We ran DFT (r2SCAN) on Cu substituting for Zn (6-fold site) in Zn2VO4 (space group Imma) (1 in 8) (remark: doubtful) and found that its M_tot per cell is 3 μ_B and its max. atomic spin moment m_s is 0.862 μ_B. We ran DFT (LDA) on Zn substituting for Cu in CsCu3O2 (space group P-3m1) (1 in 18) and found that its M_tot per cell is 1 μ_B and its max. atomic spin moment m_s is 0.272 μ_B. We ran DFT (PBEsol) on Sn substituting for P in SrPS3 (space group P21/c) (12.5% Sn) and found that its M_tot per cell is 1 μ_B and its max. atomic spin moment m_s is 0.092 μ_B. When Cu_Ga in alpha-gallium oxide (sublattice concentration 1/16) is calculated with LDA+U, the M_tot per cell is 2 μ_B and the max. atomic spin moment m_s is 0.892 μ_B. We ran PBEsol+U on a neutral W vacancy in LiFeW2O8 (space group C2/c) (48-atom cell) (remark: not the ground state) and found that its M_tot per cell is 14 μ_B and its max. atomic spin moment m_s is 3.503 μ_B. We ran r2SCAN+D4 on a neutral Cu-on-As antisite in CuAsO4 (space group C2/c) (36-atom cell) and found that its M_tot per cell is 4 μ_B and its max. atomic spin moment m_s is 0.998 μ_B. We ran DFT (PBEsol) on Au_Ni in tetragonal Fe₃Ni (space group I4/mmm) (sublattice concentration 1/9) and found that its M_tot per cell is 69.88 μ_B and its max. atomic spin moment m_s is 2.525 μ_B. When As_S (next to 3 Sn) in monoclinic HfSn₃S₆Se₂ (space group C2/m) (sublattice concentration 1/12) is calculated with DFT (r2SCAN), the M_tot per cell is 1 μ_B and the max. atomic spin moment m_s is 0.368 μ_B.